First-principles data

1. zinc blende ZnTe, ruthenium replacing zinc (Ru_Zn): DD-RSH-CAM full width at half maximum of the emission band at 300 K for electron capture at charge 0 0.25 eV
2. sinoite (disilicon dinitride oxide), cadmium replacing silicon (Cd_Si): DD-RSH-CAM full width at half maximum of the emission band at 300 K for electron capture at charge -1 0.81 eV